Computed values

| formula | space group | system | functional | remark | result |
|---|---|---|---|---|---|
| AgBP2S6 | - | two-dimensional crystal, -0.75% equibiaxial in-plane strain | DFT-PBEsol | - | electron affinity 4.51 eV |
| TiWO4 | I-4m2 | biaxially strained by -2% in the (001) plane | DFT-PBE | - | electronic DOS in a window of about ±0.2 eV centered on the Fermi energy 0.282 states/eV per atom; total energy per atom referenced to zero strain 20.10 meV per atom; mean in-plane stress σ∥ (positive = tensile) -15.25 GPa |
| ReNCl4 | I4 | [001] axis strained uniaxially by +2.4% | HSE06@PBE | - | theoretical E_gap 2.08 eV |
| MnGaRbO4 | Imm2 | - | PBE+U | - | largest local spin magnetic moment μ_spin 3.130 Bohr magnetons |
| rhombohedral CsGeCl3 | R3m | - | GW (G₀W₀@LDA) | - | theoretical E_gap 3.70 eV |
| CuAu-ordered Ga0.5Al0.5N | P-4m2 | biaxially strained by -1.5% in the (110) plane | DFT-PBEsol | without LO-TO splitting | highest-frequency Γ mode without LO–TO splitting 694 cm^-1 |
| WTiCP | P-6m2 | - | DFT-PBEsol | - | theoretical E_gap 0.00 eV |
| Mo2Ru | Fm-3m | on the lattice of Mo2Co | DFT-PBE | - | theoretical E_gap 0.00 eV |
| Al2GaAs3 | I-4m2 | using the GaAl2P3 cell parameters | PET-OMat-S (machine-learned potential) | - | C44 51.38 GPa |
| B2 CoAl | Pm-3m | +1% biaxial strain in the (110) plane | DFT (r2SCAN) | without LO-TO splitting | highest-frequency Γ mode without LO–TO splitting 350 cm^-1 |
| As2Sb2S3Te2Se | - | two-dimensional crystal | AM05 | doubtful | valence band maximum below the vacuum level 4.78 eV |
| AlBN2 | P3m1 | - | DFT-PBEsol | - | directional harmonic mean hole mass ⟨1/mh*⟩⁻¹ 0.873 mₑ |
| Ga2NiRu | P4/mmm | - | PET-OMat-S (machine-learned potential) | - | bulk modulus B 165 GPa |
| Hg7S2Se5 | R3m | - | Stillinger-Weber (force field) | - | average volume per atom 27.2 A^3/atom |
| Ti2CS2 | I4/mmm | +1% biaxial strain in the (001) plane | optB88-vdW | - | average volume per atom 17.8 A^3/atom |
| In2GaAlN4 | P21 | - | DFT-PBEsol | - | shortest bond length from Al to its first coordination sphere 1.877 Å; first-shell Al bond distance (max.) 1.949 Å |